compound & symmetry & case & measured & theory & remark & γ$_{surf}$ [J/m²] \\
\hline
Cs$_{3}$O$_{4}$Re & No. 121 & (100) facet, 16.8 Å thin film & - & MS-B86bl & doubtful: it includes the strain energy of another functional's geometry & 0.19 \\
La$_{2}$OSn & No. 129 & (100) facet, 9.4 Å thin film & - & SevenNet-0 (machine-learned potential) & - & 0.76 \\
Se$_{4}$Sn$_{3}$ & No. 12 & (110) facet, 3.8 Å thin film & - & HSE06 hybrid DFT & doubtful: it includes the strain energy of another functional's geometry & 0.26 \\
CN$_{3}$Zr$_{4}$ & No. 123 & (110) facet, 11.5 Å thin film & - & r2SCAN meta-GGA & - & 1.62 \\
CaCuLaNi & No. 38 & (010) facet, 5.9 Å thin film & - & HSE06 hybrid DFT & doubtful: it includes the strain energy of another functional's geometry & 0.92 \\
N$_{6}$YZr$_{5}$ & No. 12 & (010) facet, 9.7 Å thin film & - & PET-OMat-S (machine-learned potential) & - & 2.51 \\
Y3ScAg2 & P4/mmm & (110) surface, 5.0 Å film & - & PET-OMat-S (machine-learned potential) & - & 0.80 \\
face-centered cubic palladium & - & (311) facet, 10.5 Å thin film & Pd (fcc, Fm-3m): mean surface energy 2.1 J/m² & HISS & doubtful: it includes the strain energy of another functional's geometry & 1.48 \\
cesium hexafluorobromate & No. 166 & (11$\bar{2}$0) facet, 11.5 Å thin film & - & PBEsol+D3 & doubtful: it includes the strain energy of another functional's geometry & 0.24 \\
IrRu & No. 141 & (110) facet, 6.7 Å thin film & - & PET-MAD-S 1.6 (machine-learned potential) & - & 3.09 \\
C$_{2}$Cr$_{4}$PZn & No. 187 & (11$\bar{2}$0) facet, 5.7 Å thin film & - & DFT-LDA & doubtful: it includes the strain energy of another functional's geometry & 2.71 \\
ClCuI & No. 2 & (100) facet, 12.1 Å thin film & - & DFT (PBEsol) & - & 0.24 \\